Computed values

formula & symmetry & functional & formation energy [eV atom⁻¹] \\
\hline
cubic Sc$_{4}$Ge$_{3}$ & I$\bar{4}$3d & r2SCAN+rVV10 & -0.95 \\
Hf2ScYSrN5 & R3m & DFT-r2SCAN & -1.88 \\
Na3LiAl4Te8 & P-4 & DFT-r2SCAN & -0.83 \\
monoclinic ZrTiMoO$_{7}$ & P2$_{1}$/c & r2SCAN+rVV10 & -2.94 \\
TaRu & P2/m & DFT-r2SCAN & -0.43 \\
hexagonal MgPt$_{2}$O$_{4}$(OH)F & P6$_{3}$/m & DFT-r2SCAN & -1.38 \\
triclinic Sr$_{7}$Sn$_{23}$Sb$_{2}$O$_{32}$ & P1 & DFT-HSE06 & -1.56 \\
orthorhombic K$_{2}$NaCuGeSi$_{3}$ & Pmn2$_{1}$ & DFT-r2SCAN & -0.11 \\